Simulation summary

r2SCAN+rVV10 gives the (010) NiGeP₃ surface (space group Cc, no. 9) (5.3 Å slab) a density of states N(E) averaged over approximately E_F ± 0.2 eV of 0.533 states/eV per atom.